crystal & symmetry & system & functional & result \\
\hline
delafossite AgGaO$_2$ & R-3m, No. 166 & - & LDA & m$_e$* 0.36 m_0 \\
ε-Ti$_2$N & P4$_2$/mnm, No. 136 & - & GGA-PBEsol & bulk modulus B 220 GPa \\
Ni-In compound Ni$_4$In & Imma, No. 74 & - & PBEsol+DMFT & largest long-lived d-shell local moment in the paramagnetic state 0.225 μ_B; highest instantaneous on-site magnetic moment of the d electrons 1.014 μ_B; quasiparticle mass enhancement 1.962 \\
zircon-type HfSiO$_4$ & - & -1% axial strain in the [001] direction & GAM & harmonic average of the effective mass of holes over crystal directions 2.423 m_0; energy difference ΔE with respect to the unstrained lattice 1.342 meV/atom; uniaxial stress σ (positive in tension) -3.727 GPa \\